DFT results

## Sr3YRhO6 in R-3c, Gd substituting for Y, 1 in 4
HISS results
calculated widest band gap in the vicinity of the Fermi level: 5.057 eV
calculated HOMO-LUMO gap: 5.057 eV
total spin moment per cell: 7 Bohr magnetons
largest on-site spin moment: 6.924 Bohr magnetons

## PdAgTl2Cl6 in Fm-3m, neutral Tl vacancy, 40-atom cell, from the pure elements
DFT (r2SCAN) results
remark: doubtful
formation enthalpy: 2.13 eV

## Ca2Ta25C27 in I4/mmm, No. 139, middle pair
hybrid DFT (HSE06) results
remark: doubtful: it includes the strain energy of another functional's geometry
pair binding energy (negative = bound): 0.555 eV

## Pt5S4Se6 in P-3m1, No. 164, neutral vacancy on the platinum sublattice (VPt) (site 3 of 3), 60-atom cell
rVV10 results
electronic DOS in a window of about ±0.4 eV centered on the Fermi energy: 0.302 states/eV per atom

## LaAu2GaSi in P4/nmm, No. 129
DFT (PBEsol) results
remark: without LO-TO splitting
maximum zone-center phonon frequency (no LO-TO splitting): 351 cm⁻¹

## BaPdSi in P213, No. 198, (001) surface plane, 10.0 Å film
DFT (PBEsol) results
E_surf: 1.03 J m-2

## Co2Pt2NiAl in C2/m, No. 12
DFT (r2SCAN) results
electronic DOS in a window of about ±0.2 eV centered on the Fermi energy: 0.703 states/eV per atom
near-EF spin polarization: -53.66 %
largest on-site spin moment: 2.023 Bohr magnetons

## LiCu3MnSe4 in P-43m, No. 215, bismuth dopant on a manganese site (BiMn), 1 in 4
DFT (PBEsol) results
electronic DOS in a window of about ±0.4 eV centered on the Fermi energy: 0.379 states/eV per atom
near-EF spin polarization: 82.23 %
total spin moment per cell: 8 Bohr magnetons
largest on-site spin moment: 2.868 Bohr magnetons